{"compound": "AlFeRuMn", "space_group": "F-43m, cubic", "method": "DFT-PBEsol", "remark": "not the ground state", "incompressibility [GPa]": 221}
{"compound": "ZnSnPb₂Te₄", "space_group": "Pm, monoclinic", "method": "PET-OMat-S (machine-learned potential)", "incompressibility [GPa]": 14}
{"compound": "InAu₂SeS₂", "space_group": "Cc, monoclinic", "method": "PET-OMAD-S (machine-learned potential)", "incompressibility [GPa]": 33}
{"compound": "WMo₂Ge₂", "space_group": "P4/mbm, tetragonal", "method": "DFT-PBEsol", "incompressibility [GPa]": 232}
{"compound": "Cu₄YCd", "space_group": "F-43m, cubic", "method": "DFT-PBEsol", "incompressibility [GPa]": 117}
{"compound": "CoAgCs₂Cl₆", "space_group": "P-3m1, trigonal", "system": "on the lattice of Rb2AgCoCl6", "method": "DFT-r2SCAN", "incompressibility [GPa]": 15}
{"compound": "Pd₆CoTa", "space_group": "P-6m2, hexagonal", "method": "PET-OMat-S (machine-learned potential)", "incompressibility [GPa]": 184}
{"compound": "Ir₄MnTa₃", "space_group": "Cmmm, orthorhombic", "method": "PET-OMat-S (machine-learned potential)", "incompressibility [GPa]": 227}
{"compound": "RuPd4PtSi3", "space_group": "Amm2", "method": "DFT-r2SCAN", "incompressibility [GPa]": 193}
{"compound": "TiBi2AlO6", "space_group": "R3", "method": "DFT-PBEsol", "incompressibility [GPa]": 127}
{"compound": "Pt₆TiHg", "space_group": "P4/mmm, tetragonal", "method": "PET-OMat-S (machine-learned potential)", "incompressibility [GPa]": 198}
{"compound": "Ni7AuAl4", "space_group": "Pm", "method": "MACE-MPA-0 (machine-learned potential)", "incompressibility [GPa]": 166}
{"compound": "Au₂PtSc₃", "space_group": "P4/mmm, tetragonal", "system": "on the lattice of Sc3PtNi2", "method": "DFT-r2SCAN", "incompressibility [GPa]": 224}
{"compound": "ZnCaSi", "space_group": "P-6m2, hexagonal", "method": "DFT (LDA)", "incompressibility [GPa]": 62}
{"compound": "Pt₃W", "space_group": "R-3m, rhombohedral", "method": "EAM (force field)", "incompressibility [GPa]": 219}
{"compound": "GaAl3P3As", "space_group": "R3m", "method": "DFT-PBEsol", "incompressibility [GPa]": 83}
{"compound": "Ba4AsCl5", "space_group": "Immm", "method": "SOGGA", "incompressibility [GPa]": 28}
{"compound": "MoNb₅", "space_group": "P-3m1, trigonal", "method": "DFT-HSE06", "incompressibility [GPa]": 196}
{"compound": "Ti6IrBi", "space_group": "Pm-3", "method": "DFT-HSE06", "incompressibility [GPa]": 150}
{"compound": "selenium", "space_group": "Pm-3m, cubic", "observed": "Se (P3121): bulk modulus = 7.9 GPa (298 K, isothermal, crystalline)", "method": "PET-MAD-S 1.6 (machine-learned potential)", "incompressibility [GPa]": 73}
{"compound": "Ta7Ge", "space_group": "Pm-3", "system": "on the lattice of V7Ge", "method": "DFT-HSE06", "incompressibility [GPa]": 557}
{"compound": "Cr4Ru", "space_group": "I4/m", "method": "MACE-MPA-0 (machine-learned potential)", "incompressibility [GPa]": 208}
{"compound": "CaZn2Ga", "space_group": "R-3m", "method": "DFT-PBEsol", "incompressibility [GPa]": 50}
{"compound": "ZnCuBaGe₂", "space_group": "I-4m2, tetragonal", "method": "DFT-PBEsol", "incompressibility [GPa]": 69}